When GaTaO4 (C2/m, no. 12) is calculated with DFT-r2SCAN, the ω_max is 1029 cm^-1, the highest LO phonon frequency at Γ is 1029 cm^-1, the mean phonon frequency is 385 cm^-1, the first-moment Debye temperature is 739 K, the max. phononic bandgap width is 29 cm^-1 and the phonon zero-point energy E_ZP is 71.6 meV atom⁻¹. When p-type conduction in CaCuScSeS2 (Cmcm, no. 63) is calculated with HSE06 with spin–orbit coupling, the absolute Seebeck coefficient S(T = 900 K) at doping level N = 1e+18 cm⁻³ is 687 uV/K, the absolute Seebeck coefficient S(T = 900 K) at doping level N = 1e+19 cm⁻³ is 489 uV/K, the absolute Seebeck coefficient S(T = 900 K) at doping level N = 1e+20 cm⁻³ is 296 uV/K and the absolute Seebeck coefficient S(T = 900 K) at doping level N = 1e+21 cm⁻³ is 121 uV/K. When KF·2H2O (Pmc21, no. 26) is calculated with r²SCAN+rVV10 and r²SCAN (remark: signs depend on the cell's orientation), the piezoelectric stress constant (e15) is -0.06 C/m², the piezoelectric stress constant (e24) is -0.08 C/m², the piezoelectric stress constant (e31) is 0.00 C/m², the piezoelectric stress constant (e32) is -0.07 C/m² and the piezoelectric stress constant (e33) is 0.14 C/m². We ran HSE06 with spin–orbit coupling on p-type conduction in LiSr3NbO6 (R-3c, no. 167) and found that its absolute Seebeck coefficient S(T = 600 K) at doping level N = 1e+18 cm⁻³ is 797 uV/K, its absolute Seebeck coefficient S(T = 600 K) at doping level N = 1e+19 cm⁻³ is 598 uV/K, its absolute Seebeck coefficient S(T = 600 K) at doping level N = 1e+20 cm⁻³ is 401 uV/K and its absolute Seebeck coefficient S(T = 600 K) at doping level N = 1e+21 cm⁻³ is 207 uV/K. We ran r²SCAN+U on Ni15Ti4O24 (P-3m1) and found that its vibrational free energy at 50 K is 68 meV atom⁻¹, its vibrational free energy at 100 K is 67 meV atom⁻¹, its vibrational free energy at 200 K is 60 meV atom⁻¹, its vibrational free energy at 298 K is 46 meV atom⁻¹, its vibrational free energy at 600 K is -33 meV atom⁻¹ and its vibrational free energy at 1000 K is -193 meV atom⁻¹. When MnSnSe4 (P2/m, no. 10) (temp. 600 K) is calculated with r²SCAN+rVV10 (remark: metallic, and in good metals electrons carry most of the heat; the lattice part leaves out scattering by electrons, so may be too high), the a-axis lattice thermal conductivity of a single 100 nm grain is 3.9 W m⁻¹ K⁻¹, the b-axis κ_ph within one 100 nm crystallite is 4.7 W m⁻¹ K⁻¹ and the lattice thermal conductivity along the c axis within a single 100 nm grain is 0.82 W m⁻¹ K⁻¹. We ran r²SCAN+rVV10 on Ag3BiTe4 (C2/m, no. 12) and found that its calculated band gap with SOC is 0.00 eV. We ran r²SCAN with spin–orbit coupling on p-type conduction in HgZn2Te3 (Cc, no. 9) (remark: The undoped crystal's own electrons and holes change the coefficient by 10 μV/K or more up to 10¹⁸ per cm³ at 900 K, and the second set's often at heavier doping and lower temperature too. Those values hang on the gap, and on giving electrons and holes the same relaxation time. r2SCAN usually makes a gap too narrow. HSE06 gives these bands a gap of 1.14 eV) and found that its absolute Seebeck coefficient S(T = 600 K) at doping level N = 1e+18 cm⁻³ is 542 uV/K, its absolute Seebeck coefficient S(T = 600 K) at doping level N = 1e+19 cm⁻³ is 346 uV/K, its absolute Seebeck coefficient S(T = 600 K) at doping level N = 1e+20 cm⁻³ is 165 uV/K and its absolute Seebeck coefficient S(T = 600 K) at doping level N = 1e+21 cm⁻³ is 53 uV/K.